Calculated properties

[HSE06 ΔSCF on r²SCAN+rVV10 geometries] (2×2) adatom and rest-atom reconstruction of bare Si(111), C atom (in C5H7O2; bonded to H and 2 C) of reacted acetylacetone (enol) (split into C5H7O2 (on Si) and H (on Si)), θ = 0.65 nm⁻² (remark: not checked against measurements; the real surface's full reconstruction is left out; other products may be lower; less sure, as electrons probably drifted into a level that the hole pulls down): C 1s core-level shift with respect to the C bound to H and 2 C atoms in gaseous Hacac = -0.25 eV
[HSE06 ΔSCF on r²SCAN+rVV10 geometries] bare a-InGaZnO4, C atom (in a molecule with no bond to the surface; bonded to 3 H and Si; C-Si 1.86 Å; one of 3 alike) of intact adsorbed SiMe4, θ = 0.86 nm⁻² (remark: not checked against measurements; one small patch, and a learned potential made the glass): core-level C 1s binding-energy shift (relative to C bonded to 3 H and Si in gaseous SiMe4) = 0.45 eV
[RPBE ΔSCF on r²SCAN+rVV10 geometries] adsorbate-free Cu(111), C atom (bonded to 3 H and C) of intact adsorbed HNEtMe, θ = 1.14 nm⁻² (remark: not checked against measurements; the hole is probably overscreened in this small cell): core-level C 1s binding-energy shift (relative to C bonded to 3 H and C in gaseous HNEtMe, after adding the adsorbate-free surface's work function) = -0.98 eV
[r²SCAN ΔSCF on r²SCAN+rVV10 geometries] bare wurtzite ZnO(10-10) surface, C atom (in CH3; bonded to 3 H, and to Zn of the surface) of the adsorbed product of the step AlMe3 → AlMe2* + Me*, θ = 0.75 nm⁻² (remark: not checked against measurements; the product may have lower forms): chemical shift of the carbon 1s binding energy relative to carbon bound to 3 H and Al in vapour-phase trimethylaluminium = -1.58 eV, C 1s BE shift (initial-state only, vs. C bound to 3 H and Al in Me3Al gas) = 0.13 eV, C 1s CLS final-state contribution (ref. C bonded to 3 H and Al, gaseous TMA) = -1.71 eV
[PBEsol ΔSCF on r²SCAN+rVV10 geometries] aminated m-HfO2(001) (3.8 μ-NH2 nm⁻², 3.8 μ-OH nm⁻²), C atom (bonded to H and 2 C; one of 5 alike) of intact adsorbed aniline, θ = 0.95 nm⁻² (remark: not checked against measurements; the surface is metastable, as it has a lower form): C 1s BE shift vs. C bound to H and 2 C in aniline vapor, averaged over 5 such atoms = -0.53 eV
[all-electron r²SCAN ΔSCF on r²SCAN+rVV10 geometries] gaseous pentacarbonyliron (Fe(CO)5), C atom (bonded to O and Fe; the higher in binding energy of 2 such; one of 2 alike), molecule in isolation: XPS chemical shift of C 1s vs. C bonded to 4 H in CH4(g) = 3.36 eV
[PBEsol ΔSCF on r²SCAN+rVV10 geometries] dimer-reconstructed Si0.5Ge0.5(100) bearing OH on Si and H on Ge in all dimers, in an alternating left-right pattern along the row, C atom (in C2H4; bonded to 2 H and C, and to Ge of the surface) of reacted C2H4 (inserted into a surface Ge-Si bond), θ = 0.82 nm⁻² (remark: not checked against measurements; one random arrangement of the alloy; other products may be lower): C 1s XPS chemical shift referenced to the C atom bonded to C and 2 H in the free C2H4 molecule = -2.33 eV
[r²SCAN ΔSCF on r²SCAN+rVV10 geometries] bare GaN(10-10) surface, C atom (bonded to 3 H and N; one of 2 alike) of intact adsorbed HNMe2, θ = 1.01 nm⁻² (remark: not checked against measurements): ΔBE(C 1s) relative to C bonded to 3 H and N in HNMe2(g) = 0.09 eV, initial-state part of the C 1s shift (relative to C bonded to 3 H and N in gaseous HNMe2) = 1.69 eV, final-state (screening) part of the C 1s shift (relative to C bonded to 3 H and N in gaseous HNMe2) = -1.60 eV
[r²SCAN ΔSCF on r²SCAN+rVV10 geometries] bare a-Al2O3, C atom (bonded to 3 H, and to Al of the surface) of intact adsorbed GaMe3, θ = 0.90 nm⁻² (remark: not checked against measurements; one small patch, and a learned potential made the glass; partly dissociated, with a bond stretched by over 18%; at best metastable, as a reacted form is lower): C 1s core-level shift relative to C bonded to 3 H and Ga in gas-phase GaMe3 = 0.11 eV, initial-state C 1s core-level binding-energy shift (reference: C bonded to 3 H and Ga in gaseous GaMe3) = 0.92 eV, final-state part of the C 1s binding-energy shift vs. C bonded to 3 H and Ga in gas-phase TMGa = -0.81 eV
[HSE06 ΔSCF on r²SCAN geometries] baddeleyite (ZrO2), C_O-H_i complex, charge +3, on the O site with 3 Zr at 2.05 to 2.16 Å, atom: C with 1 H at 1.09 Å, 2 O at 1.44 to 1.46 Å and 3 Zr at 2.24 to 2.77 Å, part of the defect (remark: such values missed their lab check): C 1s binding energy minus that of interstitial carbon in charge state +4 = -5.60 eV
[PBEsol ΔSCF on r²SCAN+rVV10 geometries] TiN(111), with a full layer of NH in the places of the next N, C atom (in CO2; bonded to 2 O, and to N of the surface) of reacted CO2 (turned into CHNO2 (with NH from the slab, on Ti)), coverage 1.08 per nm² (remark: not checked against measurements; an idealized termination; other products may be lower): XPS chemical shift of C 1s vs. C bonded to 2 O in CO2(g) (adsorbate-free surface work function added) = -7.00 eV
[PBEsol ΔSCF on r²SCAN+rVV10 geometries] bare, unpassivated NiSi(010) (space group No. 62, Pnma setting, b shortest), C atom (in C8H24N4Ta; bonded to 3 H and N; one of 8 alike) of reacted Ta(NMe2)5 (split into C8H24N4Ta (on Ni and Si) and C2H6N (on Ni and Si)), θ = 0.44 nm⁻² (remark: not checked against measurements; the thin slab distorts; the surface is metastable, as it has a lower form; other products may be lower; a charge-transfer final state, so the main line may lie higher): C 1s XPS chemical shift vs. C bonded to 3 H and N in gas-phase Ta[N(CH3)2]5 (adsorbate-free surface work function added) = 0.41 eV
[r²SCAN ΔSCF] 4H-SiC (P63mc), P on Si's site next to S on C's site, 4H polytype, charge +1, on the Si site with 4 C at 1.88 to 1.89 Å and the C site with 4 Si at 1.88 to 1.90 Å, atom: C with 1 P at 1.81 Å and 3 Si at 1.89 to 1.91 Å, 1.8 Å from the defect (remark: such values missed their lab check): C 1s core-level shift relative to the same site in the perfect crystal = 0.83 eV, C 1s XPS chemical shift vs. the mean of all carbon sites in the defect-free crystal = 0.80 eV, initial-state term of ΔEB(C 1s) (defective minus perfect crystal, same site) = 0.97 eV, core-hole screening component of the carbon 1s XPS chemical shift vs. the same crystallographic site in the defect-free crystal = -0.14 eV
[HSE06 ΔSCF on r²SCAN+rVV10 geometries] bare Cu2O(111), C atom (in C11H19O2; bonded to H and 2 C) of reacted 2,2,6,6-tetramethyl-3,5-heptanedione (enol) (split into C11H19O2 (on Cu) and H (on O)), coverage 0.81 per nm² (remark: not checked against measurements; another termination may be more stable; the surface is metastable, as it has a lower form; includes a rearrangement of the slab; other products may be lower; less sure, as electrons probably drifted into a level that the hole pulls down): core-level C 1s binding-energy shift (relative to C bonded to H and 2 C in gaseous Hthd) = -0.47 eV
[PBEsol ΔSCF on r²SCAN+rVV10 geometries] adsorbate-free Mo(110), C atom (bonded to 3 H and C) of intact adsorbed HNEtMe, θ = 0.89 nm⁻² (remark: not checked against measurements): core-level C 1s binding-energy shift (relative to C bonded to 3 H and C in gaseous HNEtMe, after adding the adsorbate-free surface's work function) = -0.98 eV
[r²SCAN ΔSCF on r²SCAN+rVV10 geometries] bare GaAs(110) surface, C atom (in CH3; bonded to 3 H, and to Ga of the surface) of the adsorbed product of the step AlMe3 → AlMe2* + Me*, θ = 0.74 nm⁻² (remark: not checked against measurements; the product may have lower forms): chemical shift of the carbon 1s binding energy relative to carbon bound to 3 H and Al in vapour-phase trimethylaluminium = -1.50 eV, C 1s BE shift (initial-state only, vs. C bound to 3 H and Al in Me3Al gas) = 0.70 eV, C 1s CLS final-state contribution (ref. C bonded to 3 H and Al, gaseous TMA) = -2.20 eV
[RPBE ΔSCF on r²SCAN+rVV10 geometries] adsorbate-free Pt(111), C atom (bonded to 3 H and Si; one of 3 alike) of intact adsorbed SiMe3Cl, θ = 0.94 nm⁻² (remark: not checked against measurements; at best metastable, as a reacted form is lower): C 1s core-level shift relative to C bonded to 3 H and Si in gas-phase SiMe3Cl (adsorbate-free surface's work function added) = -0.96 eV
[HSE06 ΔSCF] SiO2/4H-SiC(1-100) interface, C atom (bonded to 4 Si at 1.88 to 1.92 Å; 4.8 Å from the defect's centre; 1.0 Å into the 4H-SiC from the interface) at interstitial H (charge +1; 1.3 Å into the amorphous SiO2 from the interface) in a stack (remark: atoms' shifts narrowly missed their lab check; one small model of the interface): C 1s binding energy shift with respect to the same atom without the defect = 0.39 eV
[PBEsol ΔSCF on r²SCAN+rVV10 geometries] bare β-Si3N4(0001), C atom (in C2H5; bonded to 2 H and C, and to Si of the surface; one of 3 alike) of reacted AlEt3 (split into Al (on N) and 3 × C2H5 (on Si)), coverage 0.67 per nm² (remark: not checked against measurements; the surface is metastable, as it has a lower form; other products may be lower): C 1s binding energy shift relative to C bonded to 2 H, C and Al in gas-phase triethylaluminum = 0.30 eV
[HSE06 ΔSCF on r²SCAN+rVV10 geometries] adsorbate-free β-Ga2O3(010), C atom (bonded to 3 H and O) of intact adsorbed MeOH, θ = 0.73 nm⁻² (remark: not checked against measurements; the surface is metastable, as it has a lower form): C 1s core-level shift (CLS) with respect to carbon bonded to 3 H and one O in the free methanol molecule = 0.16 eV
[CCSD(T) with a fixed core hole on r²SCAN+rVV10 geometries] gaseous methylsilane (SiH3Me), C atom (bonded to 3 H and Si), molecule in isolation: XPS chemical shift of C 1s vs. C bonded to 4 H in CH4(g) = -0.49 eV
[r²SCAN ΔSCF on r²SCAN+rVV10 geometries] bare In0.5Ga0.5As(110), C atom (bonded to 2 H, C and S) of intact adsorbed EtSH, coverage 0.69 per nm² (remark: not checked against measurements; the alloy is an ordered stand-in): C 1s chemical shift relative to C bonded to 2 H, C and S in gas-phase ethyl mercaptan = -1.00 eV, initial-state part of the C 1s shift (relative to C bonded to 2 H, C and S in gaseous EtSH) = 0.94 eV, final-state (screening) part of the C 1s shift (relative to C bonded to 2 H, C and S in gaseous EtSH) = -1.94 eV
[HSE06 ΔSCF on r²SCAN+rVV10 geometries] bare AlN(10-10) surface, C atom (bonded to 3 H and Pt; C-Pt 2.05 Å; one of 2 alike) of adsorbed Pt(MeCp)Me3 (with a ligand detached from its metal), θ = 1.08 nm⁻² (remark: not checked against measurements; partly dissociated, with a bond stretched by over 18%): core-level C 1s binding-energy shift (relative to C bonded to 3 H and Pt in gaseous Pt(MeCp)Me3) = -0.22 eV
[HSE06 ΔSCF on r²SCAN+rVV10 geometries] bare rutile TiO2(110), C atom (in C2H6Al; bonded to 3 H and Al; C-Al 1.98 Å) of the adsorbed product of the step AlMe3 → AlMe2* + Me*, coverage 0.87 per nm² (remark: not checked against measurements; the product may have lower forms): chemical shift of the carbon 1s binding energy relative to carbon bound to 3 H and Al in vapour-phase trimethylaluminium = -0.70 eV